Computed values

Q: What does HSE06 on r²SCAN geometries give for an O atom (bonded to 2 In and 1 Ga; 3.01 Å from the defect) at an O vacancy holding one H (charge -1; as H on metal; the missing O was bonded to 2 In, 1 Ga and 1 Zn; nearest metals Zn at 1.6 Å, In at 2.0 Å, In at 2.7 Å, Ga at 3.3 Å and Zn at 3.4 Å) in a-InGaZnO4 (low density, 5.53 g/cc) (remark: such values missed their lab check; a learned potential made the glass; metals trap two of the electrons, and in HSE06 such forms are almost never as stable as charge +1; includes a lasting rearrangement of the glass)?
A: The quadrupole coupling C_Q of ¹⁷O is 4.27 MHz.